DFT results

gas-phase dissociative electron attachment e⁻ + Mg(OMe)2 → Mg(OMe)⁻ + OCH3
functional: ωB97M-V//ωB97X-D3(BJ)
remark: not checked against measurements
thermodynamic energy threshold E_thr at 0 K: 2.80 eV

F-loss channel forming CF2SH⁻ in DEA to gaseous CF3SH, parent molecule: trifluoromethanethiol
functional: PBE0-D3(BJ)//ωB97X-D3(BJ)
remark: not checked against measurements
thermodynamic energy threshold E_thr at 0 K: 3.72 eV

electron ionization of gaseous Ru(CO)(N2) with neutral loss of Ru(N2) to leave CO⁺ and 2 free electrons
functional: PBE0-D3(BJ)//ωB97X-D3(BJ)
remark: not checked against measurements
thermodynamic energy threshold E_thr at 0 K: 16.36 eV

ionizing collision of an electron with a free PdI molecule yielding Pd + I⁺ + 2e
functional: CCSD(T)//ωB97X-D3(BJ)
remark: not checked against measurements; includes a large, rough spin-orbit shift
thermodynamic energy threshold E_thr at 0 K: 12.30 eV